Computed values

DFT (r2SCAN) run on Ta3Cd4SbO14 (Pmma) finished: V/N = 12.7 Å³ per atom